non-crystalline Ga-Zn oxide of metal composition Ga:Zn = 1:5, Ga atom (bonded to 4 O at 1.83 to 1.93 Å), quenched structure 1, no defects; HSE06 on r2SCAN geometries (remark: such values missed their lab check; a learned potential made the glass; the sign means little, as η is near 1); quadrupole coupling C_Q of ⁷¹Ga 14.2 MHz
Ru in P63/mmc, intrinsic I_1 fault on the (0001) plane; PBEsol on r2SCAN geometries (remark: not checked against measurements); fault energy 348 mJ/m²
C–Na pair (neutral atoms, isolated), most stable electronic state found; scalar-relativistic r2SCAN; energy of the next electron configuration found above the lowest (0.25 Å apart) 0.51 eV; energy of the next electron configuration found above the lowest (0.7 Å apart) 0.58 eV; energy of the next electron configuration found above the lowest (0.8 Å apart) 0.10 eV; energy of the next electron configuration found above the lowest (0.9 Å apart) 0.58 eV; energy of the next electron configuration found above the lowest (1 Å apart) 0.86 eV; energy of the next electron configuration found above the lowest (1.1 Å apart) 0.96 eV
HI on hydroxylated monoclinic HfO2(-111) with 2.3 terminal and 2.3 bridging OH per nm², molecular adsorption, coverage 0.76 nm⁻²; ωB97M-V//r2SCAN+rVV10 (remark: not checked against measurements; at best metastable, as a reacted form is lower in r2SCAN+rVV10); adsorption energy (negative if bound) -0.58 eV
c-Si, substitutional In impurity next to a substitutional In impurity (In_{Si}–In_{Si}), charge -1, spin 1/2, about D3d symmetry, nucleus: In with 3 Si at 2.51 Å and 1 In at 2.78 Å, part of the defect and with the most spin, mean of 2 alike; PBEsol on HSE06 geometries (remark: the isotropic part lacks core polarization); isotropic ¹¹⁵In hyperfine coupling a 60.6 MHz; axial ¹¹⁵In hyperfine coupling b (A∥ = a + 2b) 108 MHz
bare monoclinic ZrO2(-111), C atom (bonded to 3 H and N, and to Zr of the surface) of intact adsorbed HfCp(NMe2)3, coverage 0.75 per nm²; PBEsol ΔSCF on r2SCAN+rVV10 geometries (remark: not checked against measurements); core-level C 1s binding-energy shift (relative to C bonded to 3 H and N in gaseous HfCp(NMe2)3) 0.06 eV
ionizing collision of an electron with a free NClBr2 molecule producing NClBr + Br⁺ + 2e; r2SCAN-D4//ωB97X-D3(BJ) (remark: not checked against measurements); thermochemical threshold energy at 0 K 12.77 eV
wurtzite GaN in P63mc, interstitial O, neutral, 1e20 defects/cm³, averaged over directions; HSE06 (partly with r2SCAN force constants) + T-matrix and Boltzmann transport (remark: the same calculation in r2SCAN missed its lab check); reduction of the lattice thermal conductivity at 300 K 61 %; added thermal resistivity at 300 K 6.5 m K/kW